Calculated properties

Al diffusion along the Σ13 (31-40)[0001] symmetric tilt grain boundary in hcp Ru by RPBE (remark: the same calculation in r2SCAN missed its lab check) => E_segr vs the solute in its ground-state site in bulk Ru (<0 = bound) -0.69 eV